Calculated properties

the reaction CHCCHCHCO* → CCHCHCO* + CH* on Mo(110)
functional: rev-vdW-DF2
remark: this method missed its lab check
energy barrier for the surface reaction from the adsorbed initial state: 0.82 eV

NH₃* → NH₂* + H* on EtCp-precovered Ru(0001) (1.9 EtCp/nm²), 1.59 nm² cell
functional: optB88-vdW//rev-vdW-DF2
remark: the same calculation in rev-vdW-DF2 missed its lab check on clean surfaces' barriers
energy barrier for the surface reaction from the adsorbed initial state: 1.14 eV
reverse activation energy relative to the separately adsorbed products: 1.42 eV
TS energy vs. gas-phase reactant: 0.34 eV

CNH* → NH* + C* on C-precovered Rh(111) (4.0 C/nm²), 1.01 nm² cell
functional: RPBE//rev-vdW-DF2
remark: the barrier may be too high, as the path starts above the reactants' lowest state; the layer rearranges into a higher form than its reference, and a lower one may exist
energy barrier for the surface reaction from the adsorbed initial state: 2.15 eV
transition-state destabilization relative to the clean surface, both energies referenced to the gas (positive = less stable): 0.70 eV

CHNHC(a) → CHNC(a) + H(a) on the Ir(111) facet
functional: rev-vdW-DF2
remark: this method missed its lab check
energy barrier for the surface reaction from the adsorbed initial state: 1.38 eV

elementary step CH₃CH₂CH₃* + * → CH₃CH₂CH₂* + H* on TaSi₂(101̄2) with Si termination
functional: r²SCAN+rVV10//rev-vdW-DF2
remark: the same calculation in rev-vdW-DF2 missed its lab check
energy barrier for the surface reaction from the adsorbed initial state: 1.26 eV
TS energy vs. gas-phase reactant: 0.93 eV

the reaction CH3CHCH* → CH3CCH* + H* on N/Ti-terminated TiN(100)
functional: optB88-vdW//rev-vdW-DF2
remark: the same calculation in rev-vdW-DF2 missed its lab check
energy barrier for the surface reaction from the adsorbed initial state: 1.71 eV

F loss from SiF₃* to give SiF₂* and F* on the Si-terminated (101̄1) facet of hexagonal-phase MoSi₂
functional: RPBE//rev-vdW-DF2
energy barrier for the surface reaction from the adsorbed initial state: 0.11 eV

the reaction SiH2OCH(CH3)2* → SiHOCH(CH3)2* + H* on Si-terminated C54-TiSi2(111)
functional: optB88-vdW//rev-vdW-DF2
remark: the same calculation in rev-vdW-DF2 missed its lab check
energy barrier for the surface reaction from the adsorbed initial state: 0.51 eV